Calculated properties

Compound & Space group & Case & Functional & Remark & Result \\
\hline
Tc + Sb system (two neutral atoms in free space) & - & lowest electronic state found, spin-unrestricted & scalar-relativistic r2SCAN & - & ⟨S²⟩ at 1.4 Å 0.23; ⟨S²⟩ at 1.5 Å 2.02; ⟨S²⟩ at 1.6 Å 2.02; ⟨S²⟩ at 1.8 Å 2.05; ⟨S²⟩ at 2 Å 2.19; ⟨S²⟩ at 2.2 Å 6.24 \\
trivalent Si center back-bonded to two N atoms and one O atom near the Si(001)/Si2N2O interface & - & 3.4 Å into the amorphous Si2N2O from interface 2, total charge 0, reaction: Si• + H2O → Si-OH + H & r2SCAN+rVV10 & one path at one site in one model; the bonds that change differ from those named; the released atom ends up bonded, not free; not checked against measurements & ETS relative to neutral DB + H2O(g) 0.97 eV; final-state energy relative to the isolated neutral dangling bond and gas-phase H2O -0.81 eV \\
abstraction reaction SiCl4 + CH3 → SiCl3 + CH3Cl in the gas phase & - & - & transition-state theory with Eckart tunneling on r2SCAN-D4//ωB97X-D3(BJ) & - & log10 of the high-pressure-limit rate constant (cm³ molecule⁻¹ s⁻¹) at 100 °C -27.7; log10 of the high-pressure-limit rate constant (cm³ molecule⁻¹ s⁻¹) at 200 °C -24.4; log10 of the high-pressure-limit rate constant (cm³ molecule⁻¹ s⁻¹) at 300 °C -22.3; log10 of the high-pressure-limit rate constant (cm³ molecule⁻¹ s⁻¹) at 400 °C -20.7 \\
amorphous InGaZnO4 of low density (5.53 g/cm³) & - & O atom (bonded to 1 In, 1 Ga and 1 Zn at 1.91 to 2.13 Å), defect-free, quenched sample 2 & HSE06 on r2SCAN geometries & such values missed their lab check; a learned potential made the glass & ¹⁷O quadrupolar coupling constant C_Q 5.56 MHz \\
[Ru(HO2)(H2O)5]²⁺ complex in water & - & octahedral, doublet, ligand bound by 1 O, protonated at O; ligand, in any protonation state: peroxide & ωB97M-V/SMD//B3LYP-D4 with no outer waters & - & WBI between Ru and the ligand's donor O 0.84; smallest Wiberg bond order among the Ru–OH2 bonds 0.28; greatest Ru–Ow Wiberg index among the water ligands 0.36 \\
gaseous SnCl2(OMe) & - & name: dichloro(methoxo)tin & binary-encounter-Bethe (BEB) theory on Hartree-Fock orbitals with an ωB97M-V threshold & not checked against measurements & Maxwellian electron-impact ionization rate coefficient at Te = 2 eV 2.4e-16 m³/s; Maxwellian electron-impact ionization rate coefficient at Te = 3 eV 2.2e-15 m³/s; Maxwellian electron-impact ionization rate coefficient at Te = 5 eV 1.6e-14 m³/s; Maxwellian electron-impact ionization rate coefficient at Te = 10 eV 9e-14 m³/s \\
wurtzite-structure (B4) CoO(0001) with 5.7 bridging OH per nm², standing in for the native oxide of cobalt & - & reaction O-H* + Mo(NMe2)4 → O-Mo(NMe2)3* + HNMe2 (Mo(NMe2)4 = tetrakis(dimethylamido)molybdenum), 1.40 nm² cell, gas at 10 Pa & transition-state theory on optB88-vdW//r2SCAN+rVV10 & not checked against measurements; this method nearly closes the oxide's gap & Arrhenius-form activation energy for release of the gaseous product from the surface at 250 °C 0.62 eV; log10 of the first-order rate constant for desorption of the gaseous product in s⁻¹ at 250 °C 12.6 \\
gas-phase ligand-exchange reaction SnCl4 + BH3 → SnHCl3 + BH2Cl & - & - & ωB97X-D3(BJ) & - & ΔS_rxn at 298 K and 1 bar 26.4 J/(mol K); ZPE contribution to the enthalpy of reaction 2.0 kJ mol⁻¹ \\
hexagonal In1 N1 & #186 & 90° 1/3⟨1-100⟩ partial dislocation on the basal plane, Burgers vector 1/3⟨1-100⟩, line along ⟨11-20⟩, glide plane (0001), core structure: glide set, with the double-period reconstruction, dipole array with cores 17 Å apart & r2SCAN & not checked against measurements; the cell has little or no gap, so it may not be converged & length of the shortest indium-nitrogen bond at the In core 2.13 Å; max. In-N bond length, In core 2.25 Å; shortest In–In bond in the In dislocation core 2.85 Å; longest In–In bond length in the In dislocation core 2.86 Å \\
gas-phase electron-impact dissociative ionization e + ZrClBr → ZrBr⁺ + Cl + 2e & - & - & PBE0-D3(BJ)//ωB97X-D3(BJ) & not checked against measurements & thermochemical onset at 0 K 11.83 eV \\
bare InN(10-10) surface & - & neutral Mg atom on In's site, 1.61 nm² cell & r2SCAN+rVV10 & - & average bond length between Mg in the outermost atomic layer and its host neighbors 2.02 Å; ⟨d(Mg–host)⟩ for Mg in atomic layer 2 2.07 Å; average bond length between Mg in the third atomic layer and its host neighbors 2.10 Å; mean length of the Mg atom's bonds to the host (in the fourth atomic layer) 2.09 Å; average Mg–host bond length for Mg in the sixth atomic layer 2.10 Å \\
Ge-Si bond oxidation in SiGe (modeled as a Ge(GeH3)(SiH3)(OH)-SiH3 cluster) by peracetic acid (PAA) in aqueous solution & - & 3 further explicit waters, etchant at 1 mol/L, multistep oxidation & ωB97M-V/SMD//B3LYP-D4 & this method missed its lab check; ωB97M-V's barriers for Ge and SiGe are far above those from measured etch rates & Gibbs free energy of activation ΔG‡ at 25 °C for the greatest climb from the reactants or any previously reached minimum 83.1 kJ mol⁻¹; lg(k/s⁻¹) per bond from Eyring theory at 25 °C and c(etchant) = 1 mol/L -1.8; log_10 of the per-bond second-order Eyring rate constant (M⁻¹ s⁻¹) at 25 °C in the dilute limit -1.8 \\
rocksalt-structured GaN with substitutional Dy at a cation fraction of 8.33% & - & stress-free, one quasi-random Ga44Dy4N48 cell & r2SCAN+rVV10 & - & cell volume divided by the number of cation sites 19.68 Å3 \\
gas-phase dissociative ionization e⁻ + WF6(NHMe2) → WF5(NHMe2)⁺ + F + 2 e⁻ & - & - & ωB97M-V//ωB97X-D3(BJ) & not checked against measurements & thermochemical onset at 0 K 11.79 eV \\
the gas-phase dissociative electron attachment e⁻ + ZrF4(C2H4) → ZrF3(C2H4)⁻ + F & - & - & ωB97M-V//ωB97X-D3(BJ) & not checked against measurements & thermochemical onset at 0 K 4.13 eV \\
initially bare monoclinic HfO2(-111), after replacing 10.7 O per nm² by S & - & 1.31 nm² cell & r2SCAN+rVV10 & a rebuilt layer, which a real surface needn't reach & E_VBM − E_vac for the upper half of the slab -6.78 eV; lowest unoccupied state in the upper half of the slab, referenced to the vacuum level -4.51 eV \\
bixbyite In2O3 & #206 & Zn–vacancy defect pair (Zn_In–V_In), charge -1, spin 1/2, on the In site with 6 O at a mean 2.18 Å and the In site with 6 O at a mean 2.19 Å, about C1 symmetry, nucleus: Zn with 5 O at 2.04 to 2.17 Å, part of the defect, 2.73 Å from the atom with the most spin & r2SCAN on HSE06 geometries & the isotropic part lacks core polarization & ⁶⁷Zn isotropic hyperfine interaction A_iso -2.49 MHz; ⁶⁷Zn dipolar hyperfine coupling T (A∥ = a_iso + 2T) 0.37 MHz \\
reaction Mo(SiH3)F5(g) → MoF5(g) + SiH3(g) & - & - & r2SCAN-D4//ωB97X-D3(BJ) & not checked against measurements & energy required to break the bond at T = 0 K 1.04 eV \\
gas-phase ligand-exchange reaction TaCl5 + AlH3 → TaHCl4 + AlH2Cl & - & - & collision theory for hard spheres 5 Å across & not checked against measurements; no saddle was found, and the real rate may be far lower & log10 of an upper bound on the high-pressure-limit rate coefficient in cm³ molecule⁻¹ s⁻¹ at 100 °C -9.4; log10 of an upper bound on the high-pressure-limit rate coefficient in cm³ molecule⁻¹ s⁻¹ at 200 °C -9.3; log10 of an upper bound on the high-pressure-limit rate coefficient in cm³ molecule⁻¹ s⁻¹ at 300 °C -9.3; log10 of an upper bound on the high-pressure-limit rate coefficient in cm³ molecule⁻¹ s⁻¹ at 400 °C -9.2 \\
gas-phase ion-pair formation e⁻ + BMe3(AsH3) → BMe2(AsH3)⁺ + CH3⁻ + e⁻ & - & - & r2SCAN-D4//ωB97X-D3(BJ) & not checked against measurements & thermochemical onset at 0 K 9.24 eV \\
gas-phase dissociative electron attachment e⁻ + AlMe2(acac) → AlMe(acac)⁻ + CH3 & - & acac: acetylacetonato & ωB97M-V//ωB97X-D3(BJ) & not checked against measurements; a ground state's spin is unsure & thermochemical onset at 0 K 3.15 eV \\
tetragonal Al2 Cu1 & #140 & interstitial O atom (O_i), under 1 bar each of H2O and H2, if no compound forms & RPBE on rescaled r2SCAN geometries & not checked against measurements; beyond the dilute limit, so only a formal value & base-10 logarithm of the solid solubility of oxygen at 100 °C in atoms per matrix atom 12.0; base-10 logarithm of the solid solubility of oxygen at 400 °C in atoms per matrix atom 5.5; base-10 logarithm of the solid solubility of oxygen at 800 °C in atoms per matrix atom 2.7 \\
gas-phase dissociation W(NtBu)(NMe2)2⁺ → W(NtBu)(NMe2) + NMe2⁺ & - & - & ωB97M-V//ωB97X-D3(BJ) & not checked against measurements; a ground state's spin is unsure; the ion is taken intact, though it has a lower isomer & dissociation energy (T = 0 K) 7.17 eV \\
bare Cu(111) slab & - & Cl atom (in C3H7Cl2Si; bonded to Si, and to Cu of the surface) of reacted Si(nPr)Cl3 (split into C3H7Cl2Si (on Cu) and Cl (on Cu)), coverage 1.14 per nm² & RPBE ΔSCF on r2SCAN+rVV10 geometries & its lab check passed, but had no case like this; other products may be lower & Cl 2p3/2 core-level binding energy relative to EF (calibrated against one experimental peak) 199.00 eV \\